First-principles data

double perovskite Ca2LuNbO6, T = 300 K by r²SCAN → lattice thermal conductivity within one 100 nm grain (a) 2.4 W/(m K), lattice thermal conductivity within one 100 nm grain (b) 2.3 W/(m K), lattice thermal conductivity within one 100 nm grain (c) 2.4 W/(m K)
Ag1 Cr1 Hf1 S4 (space group Imma, orthorhombic), T = 300 K by r²SCAN → lattice thermal conductivity within one 100 nm grain (a) 2.4 W/(m K), lattice thermal conductivity within one 100 nm grain (b) 2.3 W/(m K), lattice thermal conductivity within one 100 nm grain (c) 1.2 W/(m K)
Ag1 In1 Se4 Si1 (space group I-4, tetragonal), T = 600 K by r²SCAN+rVV10 → lattice thermal conductivity within one 100 nm grain (a) 0.74 W/(m K), lattice thermal conductivity within one 100 nm grain (b) 0.74 W/(m K), lattice thermal conductivity within one 100 nm grain (c) 0.64 W/(m K)
Mg1 O6 Te1 Zn2 (space group C2/c, monoclinic), T = 600 K by r²SCAN → lattice thermal conductivity within one 100 nm grain (a) 2.8 W/(m K), lattice thermal conductivity within one 100 nm grain (b) 3.5 W/(m K), lattice thermal conductivity within one 100 nm grain (c) 4.4 W/(m K)